fluorinated α-Al2O3(0001), with 15.3 bridging F per nm², then modified (O replaced by 2 F: 4.4 per nm²), recoil ejection of AlF from the surface, single trajectory, E_recoil = 10.09 eV, whole-group kick of AlF (shared ligands counted) outward along the normal, 5 Al-F + 1 F-Al anchoring bonds, Al depth 1.17 Å below the highest atom, 1.37 nm² cell at 0 K by r²SCAN molecular dynamics -> θ of ejected AlF3 (from the normal, on clearing the surface) 22 degrees, in-plane COM kinetic energy of the outgoing AlF3 as it escapes the surface 0.09 eV, rotational and vibrational kinetic energy of AlF3 on leaving the surface 0.65 eV, kinetic energy of the substrate when the AlF3 group clears the surface 1.94 eV, greatest atomic displacement in the substrate at the instant the recoiling AlF3 escapes 3.46 angstrom
H-modified Mo(110) (3.6 H nm⁻² added to the bare surface), recoil ejection of MoH from the surface, single trajectory, E_recoil = 8.011 eV, whole-group kick of MoH (shared ligands counted) outward along the surface normal, 10 Mo-Mo + 2 H-Mo anchoring bonds, Mo depth 1.07 Å below the highest atom, 0.84 nm² cell at 0 K by r²SCAN molecular dynamics -> ejection angle from the surface normal as the Mo clears the surface 10 degrees, parallel kinetic energy E_∥ of Mo on clearing the surface 0.01 eV, kinetic energy in the slab upon escape of the molybdenum atom 0.25 eV, greatest atomic displacement in the substrate at the instant the recoiling Mo escapes 0.17 angstrom
rearranged form of amorphous HfO2 with F, recoil ejection of HfF from the surface, kick along the outward normal to the group HfF as a whole, which has 2 Hf-O and 3 Hf-F bonds to the surface and whose Hf lies 1.90 Å below the highest atom, 1.19 nm² cell at 0 K, one trajectory after a recoil of 17.19 eV by r²SCAN molecular dynamics (remark: a learned potential made the glass) -> θ of ejected HfF3O (from the normal, on clearing the surface) 16 degrees, in-plane COM kinetic energy of the outgoing HfF3O as it escapes the surface 0.14 eV, rotational and vibrational kinetic energy of HfF3O on leaving the surface 1.81 eV, kinetic energy of the substrate when the HfF3O group clears the surface 1.64 eV, greatest atomic displacement in the substrate at the instant the recoiling HfF3O escapes 1.35 angstrom
fluorinated bixbyite In2O3(111), with 10.1 F per nm², recoil ejection of InF from the surface, single trajectory, E_recoil = 11.77 eV, InF with its bridging ligands kicked collectively along the outward normal, 2 In–O + 3 In–F + 1 F–In bonds to the surface, In depth 1.32 Å below the top atom, cell area 1.78 nm², 0 K by r²SCAN molecular dynamics -> θ of ejected InF4 (from the normal, on clearing the surface) 13 degrees, in-plane COM kinetic energy of the outgoing InF4 as it escapes the surface 0.12 eV, rotational and vibrational kinetic energy of InF4 on leaving the surface 1.10 eV, kinetic energy of the substrate when the InF4 group clears the surface 0.67 eV, greatest atomic displacement in the substrate at the instant the recoiling InF4 escapes 0.58 angstrom